Simulation summary

Formula, Symmetry, Theory, Result
monoclinic Mn₅V₄O₁₂, C2/c, r2SCAN+U, formation energy from the elements -2.29 eV atom⁻¹
monoclinic Gd₂HgO₄, C2/m, r2SCAN, shear elastic modulus 49 GPa; tensile modulus 128 GPa
KLaSiO4, Pnma, HSE06, computed band gap E_g 5.44 eV
monoclinic SbTeSe₄, P2/m, optB88-vdW, calculated density 5.67 g/cc; E_hull (compound itself excluded from the hull) 45 meV atom⁻¹; N(E_F) 0.39 per eV per atom